Simulation summary

- In4NAs2P [P3m1, No. 156]: GGA-PBEsol VRH shear modulus G 25.90 GPa, Hill-averaged Young's modulus 68.76 GPa, single-crystal elastic constant C11 98.44 GPa, single-crystal elastic constant C12 50.71 GPa, single-crystal elastic constant C13 43.64 GPa, single-crystal elastic constant C33 127.5 GPa
- Ga2CuIr2MnTi2 [P-4m2, No. 115]: MACE-MPA-0 (machine-learned potential) VRH shear modulus G 61.17 GPa, Hill-averaged Young's modulus 163.8 GPa, single-crystal elastic constant C11 281.6 GPa, single-crystal elastic constant C12 70.31 GPa, single-crystal elastic constant C13 154.4 GPa, single-crystal elastic constant C33 208.3 GPa
- VRb2Cl3F [Immm, No. 71]: GGA-PBEsol (remark: not the ground state) VRH shear modulus G 13.32 GPa, Hill-averaged Young's modulus 34.85 GPa, largest local magnetic moment (spin contribution) 2.316 Bohr magnetons, Poisson's ratio from the Hill-averaged bulk and shear moduli 0.308, longitudinal sound velocity vl (polycrystalline) 3.756 km/s, shear sound speed (polycrystalline) 1.980 km/s
- YInAl2N4 [I-4]: PET-OMAD-S+D3(BJ) (machine-learned potential) VRH shear modulus G 55.86 GPa, Hill-averaged Young's modulus 150.1 GPa, single-crystal elastic constant C11 220.7 GPa, single-crystal elastic constant C12 136.3 GPa, single-crystal elastic constant C13 141.4 GPa, single-crystal elastic constant C33 174.3 GPa
- Li2Cs2SeTe [P4mm, No. 99]: SevenNet-0 (machine-learned potential) VRH shear modulus G 9.76 GPa, Hill-averaged Young's modulus 24.53 GPa, single-crystal elastic constant C11 32.75 GPa, single-crystal elastic constant C12 11.82 GPa, single-crystal elastic constant C13 11.75 GPa, single-crystal elastic constant C33 19.69 GPa
- Al2SrBa2As4 [C2/m, No. 12]: GGA-PBEsol VRH shear modulus G 24.27 GPa, Hill-averaged Young's modulus 60.97 GPa, Poisson's ratio from the Hill-averaged bulk and shear moduli 0.256, longitudinal sound velocity vl (polycrystalline) 3.912 km/s, shear sound speed (polycrystalline) 2.240 km/s, Debye temperature from elastic constants 246.1 K
- Ca3Ru2Au [P4/mmm]: MACE-MPA-0 (machine-learned potential) VRH shear modulus G 13.60 GPa, Hill-averaged Young's modulus 36.79 GPa, single-crystal elastic constant C11 44.56 GPa, single-crystal elastic constant C12 42.10 GPa, single-crystal elastic constant C13 33.42 GPa, single-crystal elastic constant C33 72.29 GPa
- Pb2MgSSe2 [P-3m1, No. 164]: PET-OMAD-S (machine-learned potential) VRH shear modulus G 30.00 GPa, Hill-averaged Young's modulus 75.90 GPa, single-crystal elastic constant C11 89.11 GPa, single-crystal elastic constant C12 30.97 GPa, single-crystal elastic constant C13 39.24 GPa, single-crystal elastic constant C33 87.71 GPa
- AuAgMg4Eu2 [Amm2, No. 38]: PET-OMat-S (machine-learned potential) VRH shear modulus G 18.82 GPa, Hill-averaged Young's modulus 48.41 GPa, maximum zone-centre vibrational frequency of the computational cell 227.0 cm^-1, excess enthalpy over a mechanical mixture of Cmcm EuMg2Au and Cmcm EuMg2Ag 1.582 meV per atom, Poisson's ratio from the Hill-averaged bulk and shear moduli 0.286, longitudinal sound velocity vl (polycrystalline) 3.298 km/s
- Ag2Cu2Ni [Cm, No. 8]: PET-OMat-S (machine-learned potential) VRH shear modulus G 29.16 GPa, Hill-averaged Young's modulus 81.17 GPa, maximum zone-centre vibrational frequency of the computational cell 205.0 cm^-1, excess enthalpy over a mechanical mixture of I4/m NiCu4 and I4/m NiAg4 72.06 meV per atom, Poisson's ratio from the Hill-averaged bulk and shear moduli 0.392, longitudinal sound velocity vl (polycrystalline) 4.137 km/s
- Al4Sb3As [P21, No. 4]: PET-OMAD-S+D3(BJ) (machine-learned potential) VRH shear modulus G 25.92 GPa, Hill-averaged Young's modulus 67.63 GPa, maximum zone-centre vibrational frequency of the computational cell 327.9 cm^-1, excess enthalpy over a mechanical mixture of Pa-3 AlAs and Pa-3 AlSb 11.47 meV per atom, Poisson's ratio from the Hill-averaged bulk and shear moduli 0.305, empirically estimated Vickers hardness 3.913 GPa
- Cu2SiS2Te [Imm2, No. 44]: PET-OMat-S+D3(BJ) (machine-learned potential) VRH shear modulus G 30.57 GPa, Hill-averaged Young's modulus 81.07 GPa, Poisson's ratio from the Hill-averaged bulk and shear moduli 0.326, longitudinal sound velocity vl (polycrystalline) 4.913 km/s, shear sound speed (polycrystalline) 2.496 km/s, Debye temperature from elastic constants 309.1 K
- Mg3HgO4 [P4/mmm]: SevenNet-l3i5 (machine-learned potential) VRH shear modulus G 53.71 GPa, Hill-averaged Young's modulus 142.8 GPa, single-crystal elastic constant C11 243.7 GPa, single-crystal elastic constant C12 94.26 GPa, single-crystal elastic constant C13 101.4 GPa, single-crystal elastic constant C33 181.7 GPa
- BaMgCu2 [R-3m]: MACE-MPA-0 (machine-learned potential) VRH shear modulus G 16.07 GPa, Hill-averaged Young's modulus 41.25 GPa, single-crystal elastic constant C11 66.31 GPa, single-crystal elastic constant C12 34.60 GPa, single-crystal elastic constant C13 10.97 GPa, single-crystal elastic constant C33 49.91 GPa
- Ag5LaF8 [I-4m2, No. 119]: GGA-PBEsol VRH shear modulus G 9.81 GPa, Hill-averaged Young's modulus 28.16 GPa, single-crystal elastic constant C11 77.17 GPa, single-crystal elastic constant C12 58.41 GPa, single-crystal elastic constant C13 72.65 GPa
- Pd5Ni [Cmmm, No. 65]: PET-OMat-S (machine-learned potential) VRH shear modulus G 45.87 GPa, Hill-averaged Young's modulus 125.5 GPa, Poisson's ratio from the Hill-averaged bulk and shear moduli 0.368, longitudinal sound velocity vl (polycrystalline) 4.440 km/s, shear sound speed (polycrystalline) 2.027 km/s, Debye temperature from elastic constants 278.0 K
- Ti2Au2InGa3 [Fmmm]: PET-MAD-S 1.6 (machine-learned potential) VRH shear modulus G 40.26 GPa, Hill-averaged Young's modulus 106.5 GPa, maximum zone-centre vibrational frequency of the computational cell 258.1 cm^-1, excess enthalpy over a mechanical mixture of P4/mmm TiAuIn2 and P4/mmm TiAuGa2 29.00 meV per atom, Poisson's ratio from the Hill-averaged bulk and shear moduli 0.323, longitudinal sound velocity vl (polycrystalline) 3.911 km/s
- Al2Co3Sc [P4/mmm, No. 123]: SevenNet-0 (machine-learned potential) VRH shear modulus G 64.67 GPa, Hill-averaged Young's modulus 173.3 GPa, single-crystal elastic constant C11 282.5 GPa, single-crystal elastic constant C12 160.7 GPa, single-crystal elastic constant C13 164.0 GPa, single-crystal elastic constant C33 171.7 GPa
- ZnMg6O7 [I4/mmm, No. 139]: SevenNet-0 (machine-learned potential) VRH shear modulus G 85.22 GPa, Hill-averaged Young's modulus 212.8 GPa, single-crystal elastic constant C11 264.4 GPa, single-crystal elastic constant C12 62.76 GPa, single-crystal elastic constant C13 94.60 GPa, single-crystal elastic constant C33 235.5 GPa
- BaSr2Mg6N6 [P-31m]: PET-OMat-S+D3(BJ) (machine-learned potential) VRH shear modulus G 72.41 GPa, Hill-averaged Young's modulus 172.9 GPa, maximum zone-centre vibrational frequency of the computational cell 512.1 cm^-1, excess enthalpy over a mechanical mixture of P-3m1 SrMg2N2 and P-3m1 BaMg2N2 12.91 meV per atom, Poisson's ratio from the Hill-averaged bulk and shear moduli 0.194, longitudinal sound velocity vl (polycrystalline) 6.847 km/s
- MgZn2S3 [P-3m1]: GGA-PBEsol VRH shear modulus G 51.48 GPa, Hill-averaged Young's modulus 130.2 GPa, single-crystal elastic constant C11 163.8 GPa, single-crystal elastic constant C12 59.16 GPa, single-crystal elastic constant C13 54.10 GPa
- AgAu4 [I4/mmm, No. 139]: PET-OMat-S (machine-learned potential) VRH shear modulus G 12.37 GPa, Hill-averaged Young's modulus 35.91 GPa, single-crystal elastic constant C11 146.9 GPa, single-crystal elastic constant C12 103.3 GPa, single-crystal elastic constant C13 118.0 GPa, single-crystal elastic constant C33 132.6 GPa
- ZnMgSe2 [P3m1, No. 156]: PET-MAD-S 1.6 (machine-learned potential) VRH shear modulus G 21.61 GPa, Hill-averaged Young's modulus 57.04 GPa, single-crystal elastic constant C11 83.22 GPa, single-crystal elastic constant C12 38.80 GPa, single-crystal elastic constant C13 33.35 GPa, single-crystal elastic constant C33 96.96 GPa
- HgZn2Ge3As6 [C2, No. 5]: SevenNet-0 (machine-learned potential) VRH shear modulus G 13.91 GPa, Hill-averaged Young's modulus 38.47 GPa, Poisson's ratio from the Hill-averaged bulk and shear moduli 0.383, longitudinal sound velocity vl (polycrystalline) 3.605 km/s, shear sound speed (polycrystalline) 1.573 km/s, Debye temperature from elastic constants 181.9 K